Calculated properties

| formula | symmetry | functional | remark | volume per atom [A^3/atom] |
|---|---|---|---|---|
| Mg2TeSe | P4/mmm | vdW-DF3-opt1 | - | 23.1 |
| Co₂PdPt₅ | I4/mmm, no. 139 | PET-OMat-S (machine-learned potential) | - | 14.6 |
| SrPbSe₂ | P4/mmm, no. 123 | DFT-PBEsol | - | 29.0 |
| Co₅NiPt₃ | P31m, no. 157 | DFT-PBEsol | - | 12.3 |
| Au₂Ag₂In₃Sn₅ | Fmm2, no. 42 | DFT (r2SCAN) | - | 24.7 |
| BTe | Fmm2 | rev-vdW-DF2 | - | 21.1 |
| ZrS₂ | R3̄m, no. 166 | rVV10 | - | 23.6 |
| Y₂MoNbSi₂ | P4̄m2, no. 115 | optB88-vdW | doubtful | 20.0 |